Computed values

r²SCAN predicts that Nb at the Σ17 (530)[001] symmetric tilt boundary in bcc Mo (most stable site, solute coverage of 1 atom per 0.87 nm²) has a nearest Mo neighbor distance of the Nb solute of 2.71 Å, a Bader charge of the Nb solute of 0.74 e and a volume of the Voronoi polyhedron around the Nb solute of 18.1 Å3.